Calculated properties

Ge-doped t-ZrO2 (P42/nmc, 12.5% cation substitution, dopants clustered on adjacent sites), Zr28Ge4O64 cell at its equilibrium lattice parameters by HSE06 (remark: the same calculation in r2SCAN+rVV10 missed its lab check) -> average low-frequency dielectric constant at constant strain 37.7, lowest principal static κ at fixed strain 19.2, intermediate principal component of the static permittivity tensor (clamped) 43.1, largest principal static dielectric constant at fixed strain 50.8
otherwise adsorbate-free Si(001)-(2×1), reaction GeH2* → Ge* + H2(g) (elimination from an adsorbed fragment; the group's H leaves with one of its own H atoms) bridging neighbouring atoms of two dimers in one row (Si and Si), 2.36 nm² simulation cell by transition-state theory on rev-vdW-DF2//r2SCAN+rVV10 (remark: not checked against measurements; a state with two lone dangling bonds may have a lower, spin-polarized form) -> decadic logarithm of the kinetic constant for passing over the barrier, k in s⁻¹, at 400 °C 2.3, decadic logarithm of the kinetic constant for passing over the barrier, k in s⁻¹, at 600 °C 4.9, decadic logarithm of the kinetic constant for passing over the barrier, k in s⁻¹, at 800 °C 6.6, decadic logarithm of the kinetic constant for passing over the barrier, k in s⁻¹, at 1000 °C 7.7